r2SCAN gives Cu2Zn (Cmmm) a heat of formation of -0.08 eV per atom.
r2SCAN gives RbBaF6 (Pm-3) a heat of formation of -2.37 eV per atom.
r2SCAN+rVV10 predicts that C₄H₈CuF₂N₂O₂ (P2₁/c) has a heat of formation of -0.62 eV per atom.
r2SCAN gives Mg₄Zn₃ (P6₃/m) a heat of formation of -0.04 eV per atom.
r2SCAN gives Ba₄YNb₃O₁₂ (Im3̄m) a heat of formation of -3.23 eV per atom.
r2SCAN+U predicts that Tl₃Zn₂MnF₉ (P3̄m1) has a heat of formation of -2.44 eV per atom.
r2SCAN predicts that Y₅In₂O (Pnma) has a heat of formation of -1.09 eV per atom.
r2SCAN+rVV10 gives BaUHfS₆ (P3̄1c) a heat of formation of -1.73 eV per atom.